Compound; Space group; Method; Calculated band gap [eV]; measured
Ta2O5; Cmmm; DFT (r2SCAN); 2.6; Ta2O5 (phase not stated): band gap = 3.9 eV